Computed values

Calculations on SbTe$_{5}$ (P2/m) (under biaxial strain of +3% in the (001) plane) with HSEsol yield a calculated electronic band gap of 0.00 eV.